DFT results

| formula | symmetry | functional | remark | result |
|---|---|---|---|---|
| K2NiO3 | #63 | DFT (r2SCAN) | - | largest atomic magnetic moment 1.79 μ_B; magnetisation μ0M 0.00 T |
| Cs2F6KV | #139 | DFT-PBE | - | largest atomic magnetic moment 1.51 μ_B; magnetisation μ0M 0.12 T; energetic preference for ferromagnetism over the lowest-lying alternative ordering 0.0 meV per magnetic atom |
| Co3Li4NiO8 | #166 | DFT (r2SCAN) | - | largest atomic magnetic moment 1.05 μ_B; magnetisation μ0M 0.09 T; unsigned degree of spin polarisation at EF 100 %; energetic preference for ferromagnetism over the lowest-lying alternative ordering 15 meV per magnetic atom |
| BeCoO2 | #122 | r²SCAN+U | - | largest atomic magnetic moment 2.44 μ_B; magnetisation μ0M 0.00 T; energetic preference for ferromagnetism over the lowest-lying alternative ordering -75 meV per magnetic atom |
| CrSeI | Pmmn | r²SCAN+rVV10 | the magnetic order is undecided | largest atomic magnetic moment 2.94 μ_B; magnetisation μ0M 0.43 T; energetic preference for ferromagnetism over the lowest-lying alternative ordering 0.0 meV per magnetic atom |
| Ga2TeU2 | #166 | DFT-PBE | - | largest atomic magnetic moment 2.38 μ_B; magnetisation μ0M 0.53 T; unsigned degree of spin polarisation at EF 79 %; energetic preference for ferromagnetism over the lowest-lying alternative ordering 14 meV per magnetic atom |
| Cl2IW | #63 | r²SCAN+U+rVV10 | - | largest atomic magnetic moment 1.98 μ_B; magnetisation μ0M 0.28 T |
| Sr4Mn4O11 | Amm2 | r²SCAN+U | - | largest atomic magnetic moment 3.09 μ_B; magnetisation μ0M 0.00 T; energetic preference for ferromagnetism over the lowest-lying alternative ordering -77 meV per magnetic atom |
| GdPd7Si | #216 | DFT-PBE | - | largest atomic magnetic moment 6.94 μ_B; magnetisation μ0M 0.54 T; unsigned degree of spin polarisation at EF 1 %; energetic preference for ferromagnetism over the lowest-lying alternative ordering 1 meV per magnetic atom |
| BiLiMn | #129 | r²SCAN+rVV10 | - | largest atomic magnetic moment 4.12 μ_B; magnetisation μ0M 0.00 T; energetic preference for ferromagnetism over the lowest-lying alternative ordering -261 meV per magnetic atom |
| Ac2NiO6Re | #148 | r²SCAN+U+rVV10 | - | largest atomic magnetic moment 1.69 μ_B; magnetisation μ0M 0.00 T; energetic preference for ferromagnetism over the lowest-lying alternative ordering -7 meV per magnetic atom |
| CrO | #131 | hybrid DFT (HSE06) | - | largest atomic magnetic moment 2.89 μ_B; magnetisation μ0M 0.00 T; energetic preference for ferromagnetism over the lowest-lying alternative ordering -309 meV per magnetic atom |
| Ba2CrO6U | #225 | DFT (r2SCAN) | - | largest atomic magnetic moment 2.41 μ_B; magnetisation μ0M 0.00 T; energetic preference for ferromagnetism over the lowest-lying alternative ordering -2 meV per magnetic atom |
| B2MnNiO6 | #148 | DFT (r2SCAN) | - | largest atomic magnetic moment 2.48 μ_B; magnetisation μ0M 0.14 T; energetic preference for ferromagnetism over the lowest-lying alternative ordering -21 meV per magnetic atom |
| Al2O4V | #65 | r²SCAN+U | - | largest atomic magnetic moment 2.02 μ_B; magnetisation μ0M 0.00 T; unsigned degree of spin polarisation at EF 0.0 %; energetic preference for ferromagnetism over the lowest-lying alternative ordering -109 meV per magnetic atom |
| La2MnS5Sr | #140 | DFT (r2SCAN) | - | largest atomic magnetic moment 3.96 μ_B; magnetisation μ0M 0.00 T; energetic preference for ferromagnetism over the lowest-lying alternative ordering -28.4 meV per magnetic atom |